DFT results

crystal  case  theory  Wiberg index of the scissile In–N bond to the leaving group
InN cluster model In(OH)2(H2O)-NH2 in the intermediate state of its In–N bond-breaking reaction with HBr in water  3 further explicit waters, etchant at 1 mol/L, its parts already together, a path on which the metal first binds the new group; at this point: with the bond whole and a new group other than water on the metal  ωB97M-V/SMD//B3LYP-D4  0.32